wolframite InTaO4, Tl_{In} center, Tl doping level: 25% by HSE06 hybrid DFT → calculated maximum bandgap in the neighbourhood of the Fermi energy 4.528 eV, calculated energy of the lowest unoccupied state relative to the highest occupied state 4.528 eV